Calculated properties

MACE-MPA-0 (machine-learned potential) run on LaAu2AgZn2 (P-3m1, #164) finished: atomic volume = 20.7 Å^3/atom
DD-r2SCANH run on InAl3As2Sb2 (R3m, #160), +3% biaxial (0001) strain at constant perpendicular cell length finished: calculated minimum direct energy gap = 1.009 eV